Sc<sub>4</sub>Pt<sub>2</sub>CuZn, thin film exposing the (11-20) face, ~9 Å thick ({110} of the parent cubic lattice) by DFT-r2SCAN => work function φ 3.68 eV